First-principles data

Calculations on the O–N complex (OC–NC) in cubic diamond (carbon) (charge -1, Cs symmetry, atom: the defect's O, with 2 C as neighbours) with r2SCAN yield a bond angle θ(C-O-C) of 130 °.